Crystal & Case & Method & Remark & Lower bound on the orders of magnitude by which uptake is faster on Ru(0001) than on HfO2 at 250 °C & Upper limit of the log10 uptake-rate ratio Ru(0001)/HfO2 at 250 °C \\
\hline
bare Ru(0001) versus amorphous HfO2 with 6.7 OH per nm² & initial uptake of bis(ethylcyclopentadienyl)ruthenium after the inhibitor butylphosphonic acid (100 Pa; a layer with a one-molecule gap in each cell wherever it stays), precursor at 10 Pa & transition-state theory on optB88-vdW//r2SCAN+rVV10 (no better than guessing on published processes) & r2SCAN+rVV10 missed its lab check on sticking probabilities; first steps on ideal surfaces, not a film's selectivity; one patch of a glass that a learned potential made; the limits are for a further step that takes 1 s or no time; this approach missed its lab check on selectivity; uptake on HfO2 is rough; uptake on Ru(0001) is rough & -15.8 & -5.7 \\